Simulation summary

Crystal  Space group  System  Theory  Donor level below the conduction-band bottom, by HSE06 [eV]  Defect's deepest level by HSE06, from the nearer band edge [eV]
MgNaH3  No. 148  Ca substitutional on Na  the study of a defect in HSE06 (on r2SCAN's structures)  0.50  0.50